DFT results

crystal & symmetry & system & theory & remark & result \\
\hline
Hg$_{3}$TeSe$_{2}$ & Cmc2$_{1}$ & -2% uniaxial deformation along [001] & Stillinger-Weber (force field) & - & strain energy 2.008 meV/atom; uniaxial stress (tension positive) -1.055 GPa \\
CoRu$_{3}$WTi$_{3}$ & P4mm & - & PBEsol & - & cell volume per atom 13.9 Å³/atom \\
Pb5S2SeTe2 & I4mm & - & PBEsol & - & harmonic mean of the directional hole effective masses 0.230 m_0 \\
La4Ge2SSe & Imma & Imma order with 62% unlike pairs & r²SCAN & - & E$_{f}$ -1.70 eV/atom \\
Au$_{4}$HfMg$_{3}$ & P4/mmm & - & MACE-MPA-0 (machine-learned potential) & - & cell volume per atom 18.4 Å³/atom \\
Ag$_{2}$LiPt$_{5}$ & I4/mmm & +1.5% (001) biaxial strain & r²SCAN & - & ε$_{⊥}$ (normal to the (001) plane) -1.774 % \\
Hf2Zr2SSe7 & P3m1 & +1.5% biaxial strain in the (0001) plane & HSE06 & - & calculated band gap 1.14 eV \\
H$_{4}$Hg$_{2}$N$_{2}$BrCl & Pmm2 & (001) biaxial strain, ε$_{∥}$ = +2.4%, ε$_{⊥}$ = 0 & LAK & - & calculated E$_{g}$ (direct) 2.696 eV \\
Sr2Ag2SeTeF2 & Cm & - & rev-vdW-DF2 & - & calculated band gap 0.99 eV \\
Nb2Si3C5 & I-4m2 & - & SCAN & - & density of states within about 0.2 eV of the Fermi energy 0.235 states/eV per atom \\
Zr3S2Se2Te2 & P-3m1 & +2% biaxial strain in the (0001) plane & rev-vdW-DF2 & - & cell volume per atom 26.6 Å³/atom \\
Mg4CuGa & I422 & +2.4% biaxial strain in the (110) plane & r2SCAN-L & - & density of states within about 0.2 eV of the Fermi energy 0.354 states/eV per atom \\
Nb4InSnC2 & P-6m2 & - & HSE06 & - & bulk modulus 175 GPa \\
TeSe$_{3}$O & P1 & (001) biaxial strain, ε$_{∥}$ = +3%, ε$_{⊥}$ = 0 & r²SCAN & - & calculated band gap 1.37 eV \\
RaP2O6 & P-31m & - & PBEsol & - & cell volume per atom 12.1 Å³/atom \\
CrNb$_{2}$Ti$_{2}$N$_{5}$ & R$\bar{3}$m & R$\bar{3}$m site ordering, fraction of unlike pairs = 14% & r²SCAN & - & net spin moment 0.23 Bohr magnetons per atom \\
AlGeP & P3m1 & - & PET-OMat-S (machine-learned potential) & - & bulk modulus 72 GPa \\
C10H10Br2O2 & Cc & - & r2SCAN+rVV10 & - & calculated band gap 1.92 eV \\
Pd7Al & Fm-3m & - & PBEsol & - & ν$_{H}$ 0.359; longitudinal wave velocity of the polycrystalline aggregate 5.034 km/s; transverse acoustic velocity v$_{T}$ in polycrystalline form 2.362 km/s; θ$_{D}$ from the mean sound velocity 325.3 K \\
Sr$_{2}$OTe & P4/nmm & under 6 GPa pressure & MS2 & - & 50th-percentile optical transition energy 6.124 eV \\
TlCo$_{5}$F$_{12}$ & Cmmm & - & PBE+U & - & lattice parameter a 6.853 angstrom; b-axis length 6.946 angstrom; lattice parameter c 9.946 angstrom \\
Mg2RuFeO6 & R3 & R3 order with 100% unlike pairs & PBEsol & doubtful & highest spin magnetic moment among all atomic sites 3.438 μB \\
In2AlGaSe6 & P1 & +1.5% uniaxial strain along [001] & GLLB-SC & - & calculated band gap 2.26 eV \\
Al$_{2}$Ga$_{4}$N$_{3}$AsP$_{2}$ & R3 & +2.4% (0001) biaxial strain & PBEsol & - & cell volume per atom 16.1 Å³/atom \\